Relaxed structures from a DFT study of Mg on Si's site next to Mg on Si's site in SiC (P63mc); 4H polytype, on the hexagonal site of Si and the quasi-cubic site of Si

They can include metastable forms, forms that only their symmetry keeps from distorting, and reference structures, such as a clean host or a free molecule. Many lattices were held, and may come from another functional. Learned potentials proposed many of the starting structures, and made any amorphous part.

A supercell with the defect (80 C, 2 Mg and 78 Si atoms, net moment 4 μB), relaxed in HSE06:
160
Lattice="-6.1558 10.6622 0 7.6948 -2.6655 -10.0772 -12.3116 -5.3311 0" pbc="T T T"
Si -6.156 -0.014 -10.075
Si -4.653 2.64 -10.067
C -1.533 2.428 -8.272
C 0.238 5.459 -8.285
C -6.16 -5.325 -8.185
C -3.091 -5.325 -8.189
C -7.691 -2.666 -8.185
C -4.62 -2.669 -8.189
C -1.543 -2.664 -8.189
C 4.615 -2.663 -8.186
C 1.519 -2.641 -8.191
C -9.193 0.005 -8.188
C -6.149 -0.003 -8.186
C -3.086 -0.019 -8.192
C 0.005 -0.014 -8.191
C 3.078 0 -8.188
C -10.754 2.688 -8.191
C -7.697 2.667 -8.19
C -4.629 2.666 -8.182
C 1.548 2.665 -8.185
C -6.2 5.333 -8.191
C -3.269 5.427 -8.071
Si -4.622 -6.205 -7.557
Si -6.156 -3.555 -7.555
Si -3.082 -3.551 -7.559
Si -0.006 -3.556 -7.56
Si -7.677 -0.895 -7.55
Si -4.623 -0.901 -7.553
Si -1.54 -0.892 -7.557
Si 1.543 -0.884 -7.551
Si 4.615 -0.887 -7.561
Si -9.229 1.78 -7.557
Si -6.164 1.772 -7.554
Si 3.086 1.772 -7.557
Si -7.718 4.444 -7.56
Mg -1.514 4.452 -7.609
Si 0.009 7.15 -7.55
Si -3.11 1.756 -7.549
Si 0.031 1.756 -7.539
Si -4.682 4.442 -7.522
Si 1.591 4.436 -7.546
Si -3.101 7.151 -7.528
C -7.701 -6.219 -5.666
C -9.237 -3.556 -5.665
C -6.156 -3.553 -5.66
C -3.08 -3.552 -5.664
C -10.767 -0.888 -5.658
C -7.693 -0.892 -5.66
C -4.617 -0.891 -5.66
C -1.539 -0.888 -5.665
C 1.534 -0.885 -5.659
C -12.312 1.78 -5.66
C -9.235 1.776 -5.662
C -6.16 1.773 -5.664
C -3.082 1.778 -5.663
C 0 1.776 -5.656
C -10.778 4.444 -5.664
C -7.701 4.439 -5.667
C -6.153 7.104 -5.666
C -4.641 4.431 -5.631
C -3.081 7.127 -5.636
C -1.537 4.443 -5.499
Si -6.164 -5.332 -5.05
Si -9.232 5.331 -5.053
Si -10.771 -2.665 -5.034
Si -7.698 -2.669 -5.04
Si -4.617 -2.665 -5.029
Si -1.533 -2.668 -5.048
Si -12.306 0.004 -5.024
Si -9.227 0.001 -5.034
Si -6.154 0 -5.038
Si -3.077 0.002 -5.041
Si -0.003 0 -5.035
Si 3.076 0 -5.038
Si -13.851 2.671 -5.031
Si -10.772 2.667 -5.042
Si -7.693 2.665 -5.044
Si -4.624 2.66 -5.027
Si -1.541 2.664 -5.022
Si -6.166 5.33 -5.032
Si -3.091 5.336 -5.037
Si -4.62 8.001 -5.033
C -7.706 -2.673 -3.162
C -6.153 0.003 -3.16
C -3.076 0.007 -3.165
C -10.772 2.664 -3.153
C -7.688 2.661 -3.158
C -12.325 5.322 -3.168
C -9.222 5.324 -3.171
C -7.678 7.99 -3.17
C -9.236 -5.334 -3.149
C -10.777 -2.666 -3.149
C -4.614 -2.663 -3.126
C -12.299 0.006 -3.131
C -9.23 -0.001 -3.146
C -0.001 0.001 -3.148
C -13.846 2.663 -3.146
C -4.616 2.659 -3.141
C -1.539 2.654 -3.131
C -6.156 5.329 -3.145
C -3.086 5.333 -3.136
C -4.611 7.994 -3.147
Si -10.776 6.194 -2.566
Si -10.773 -4.442 -2.519
Si -7.698 -4.442 -2.525
Si -12.314 -1.777 -2.516
Si -9.237 -1.779 -2.516
Si -6.183 -1.77 -2.515
Si -3.041 -1.762 -2.519
Si -13.85 0.885 -2.518
Si -10.764 0.89 -2.513
Si -7.688 0.886 -2.521
Si -4.613 0.88 -2.518
Si -1.54 0.884 -2.506
Si -9.227 3.545 -2.545
Si -15.384 3.552 -2.519
Si -12.31 3.551 -2.522
Si -6.152 3.551 -2.52
Si -3.077 3.552 -2.516
Si -7.689 6.222 -2.535
Si -4.617 6.221 -2.514
Si -6.143 8.887 -2.529
C -6.329 -1.697 -0.682
C -9.222 3.514 -0.655
C -10.776 5.957 -0.718
C -9.041 8.978 -0.703
C -10.768 -4.436 -0.625
C -12.32 -1.767 -0.621
C -9.274 -1.777 -0.622
C -13.851 0.883 -0.621
C -10.772 0.89 -0.619
C -7.703 0.904 -0.627
C -4.61 0.88 -0.622
C -1.52 0.918 -0.613
C -12.316 3.532 -0.624
C -15.368 3.555 -0.624
C -6.149 3.554 -0.622
C -3.081 3.553 -0.619
C -13.855 6.222 -0.627
C -7.679 6.222 -0.634
C -4.609 6.221 -0.617
C -6.081 8.897 -0.64
Mg -10.735 8.01 -0.073
Si -7.648 8.029 -0.069
Si -12.303 -5.323 -0.007
Si -13.849 -2.654 0
Si -10.792 -2.661 -0.002
Si -7.726 -2.653 -0.007
Si -12.312 0.001 -0.002
Si -9.236 -0.002 -0.003
Si -6.162 -0.001 -0.006
Si -3.05 -0.005 -0.014
Si -16.897 2.665 -0.002
Si -10.773 2.659 -0.004
Si -7.68 2.661 -0.003
Si -4.613 2.655 -0.003
Si -15.391 5.332 -0.004
Si -9.195 5.291 -0.041
Si -6.145 5.33 -0.003
Si -3.077 5.325 0
